Formula & Symmetry & System & Method & Remark & Result \\
\hline
wurtzite AlN & P63mc & C on N's site next to interstitial H, charge -1, spin 1/2, about Cs symmetry, nucleus: Al with 4 N at 1.90 to 1.93 Å and 1 H at 2.10 Å, 2.1 Å from the atom with the most spin, mean of 2 alike & PBEsol on HSE06 geometries & this charge is never the stable one & quadrupole coupling eQVzz/h of ²⁷Al 2.28 MHz; net spin on the atom (in its Voronoi cell) 0.020 electrons \\
clean Rh(111) & - & C atom (bonded to 3 H and C; 3.4 Å above the adsorbate-free surface's top heavy atom; one of 3 alike) of intact adsorbed Si(OEt)4, coverage 1.01 per nm² & r²SCAN ΔSCF on r²SCAN+rVV10 geometries & not checked against measurements; the hole is probably overscreened in this small cell & core-level C 1s binding-energy shift (relative to C bonded to 3 H and C in gaseous Si(OEt)4, after adding the adsorbate-free surface's work function) -0.12 eV; final-state (screening) part of the C 1s shift (relative to C bonded to 3 H and C in gaseous Si(OEt)4, after adding the adsorbate-free surface's work function) -1.99 eV \\
a single Ru adatom on W(211) & - & - & transition-state theory on PBEsol & the same calculation in r2SCAN+rVV10 missed its lab check on barriers & rate per path of hopping in the easiest direction (25 °C) 1.6 s⁻¹; rate per path of hopping in the easiest direction (100 °C) 460 s⁻¹; rate per path of hopping in the easiest direction (250 °C) 290000 s⁻¹; rate per path of hopping in the easiest direction (400 °C) 1e+07 s⁻¹ \\
HfSiO4 & I41/amd & vacancy of Hf, charge -3, spin 1/2, about Cs symmetry, nucleus: Si with 4 O at 1.60 to 1.69 Å, 1.69 Å from the atom with the most spin & r²SCAN on HSE06 geometries & this charge is never the stable one & net spin on the atom (in its Voronoi cell) -0.008 electrons \\
rutile titanium(IV) oxide & #136 & Ru interstitial defect (Ru$_{\mathrm{i}}$) & HSE & a lower state may be missing; a charge may not be stable; this method missed its lab check on levels & emission width at 300 K (hole capture at charge +3) 0.62 eV \\
gaseous SiMeI & - & name: iodo(methyl)silicon & binary-encounter-Bethe (BEB) theory on Hartree-Fock orbitals with an ωB97M-V threshold & not checked against measurements & total electron-impact ionization cross section at 10 eV 0.382 Å²; total electron-impact ionization cross section at 12 eV 1.56 Å²; total electron-impact ionization cross section at 15 eV 3.58 Å²; total electron-impact ionization cross section at 20 eV 6.53 Å²; total electron-impact ionization cross section at 30 eV 9.97 Å²; total electron-impact ionization cross section at 50 eV 12.0 Å² \\
individual Li atom on a free-standing 1H-MoS$_2$ membrane with a single-atom Mo vacancy & - & - & HSE06+rVV10 on r²SCAN+rVV10 geometries & the same calculation in r2SCAN+rVV10 missed its lab check & binding energy (at its deepest site, against the free atom, positive if bound) 4.78 eV; energy relative to the free atom (at the transition state for passing through) -4.11 eV; energy relative to an adatom on the pristine sheet (at its deepest site) -2.85 eV; energy relative to an adatom on the pristine sheet (at the transition state for passing through) -2.18 eV \\
MoSi$_2$ (moly disilicide) & #139 & C11b structure, under a constant hydrostatic pressure of 4 GPa, in shear on (110) along [1-11], other stresses relaxed, stress and strain counted from the hydrostatic state & r²SCAN & - & true shear stress (at 1.4% shear strain) 2.84 GPa; true shear stress (at 3.5% shear strain) 7.04 GPa; true shear stress (at 7% shear strain) 13.7 GPa; true shear stress (at 10.5% shear strain) 19.8 GPa; true shear stress (at 14% shear strain) 24.9 GPa; true shear stress (at 17.5% shear strain) 28.9 GPa \\
Be-doped wurtzite ZnO with Be on 8.33% of cation sites & - & (0001) film at -2% biaxial strain, one quasi-random Zn44Be4O48 cell, single domain & r²SCAN & the same calculation in r2SCAN+rVV10 missed its lab check & piezoelectric constant d33,f of a clamped film (along its normal) 3.60 pm/V \\
gas-phase dissociative electron attachment e⁻ + Ti(OtBu)2 → Ti(OtBu)⁻ + OtBu & - & - & PBE0-D3(BJ)//ωB97X-D3(BJ) & not checked against measurements & thermochemical threshold energy at 0 K 4.27 eV \\
amorphous InGaZnO4 (cooled at 3 K/ps) & - & O atom (bonded to 3 Ga; 2.87 Å from the defect) at an O vacancy holding one H (charge -1; as H on metal; the missing O was bonded to 1 In and 2 Ga; nearest metals Ga at 1.6 Å, In at 1.6 Å, Ga at 2.2 Å, In at 3.1 Å and Ga at 3.6 Å) & r²SCAN & such values missed their lab check; a learned potential made the glass; metals trap two of the electrons, and in HSE06 such forms are almost never as stable as charge +1 & quadrupole coupling C_Q of ¹⁷O 5.91 MHz; field-gradient asymmetry η 0.45 \\
Cu (copper) & #225 & step along [011] on the (100) surface, unreconstructed, one layer high, from the vicinal (7 -1 1) surface with terraces 8.8 Å wide & RPBE on rescaled PBEsol geometries & rough, as it depends on the slab's thickness; such dipoles came out smaller than the few measured ones & step dipole moment per period (positive if it lowers the work function) 0.035 D \\
atomic F adsorbed on Si/Ti-terminated C54-TiSi2(131) (axes a < b < c) & - & - & r²SCAN+rVV10//rev-vdW-DF2 & the same calculation in rev-vdW-DF2 missed its lab check & adsorption energy (negative if bound) -5.74 eV; formation energy (against HF(g) and H2(g)) -2.07 eV \\
LuNiGa$_2$ & #63 & r2SCAN structure, axes a < c < b & r²SCAN & - & ballistic conductance per area (across the (111) plane) 0.514 ×10¹⁵ S/m² \\
amorphous HfO2 on amorphous InGaZnO4 & - & Zn atom (bonded to 4 O at 1.93 to 2.19 Å; 0.1 Å into the amorphous HfO2 from the interface) in a stack & HSE & one small model of the interface & intrinsic-atomic-orbital (IAO) charge of Zn (ground state) 1.51 e \\
a-HfO$_2$ surface, F surface density 6.7 nm⁻² & - & reaction Hf(Me2amd)2* + 2 F* → Hf vacancy + HfF2(Me2amd)2(g) (Me2amd = N,N'-dimethylacetamidinate) at a top Hf atom (originally bonded to 5 F and 1 O), 1.19 nm² cell & rev-vdW-DF2//r²SCAN+rVV10 & not checked against measurements; a state may be metastable; crowded by its periodic images; one patch of a glass that a learned potential made; the surface is metastable, as it has a lower form & desorption energy of the etch product 3.76 eV \\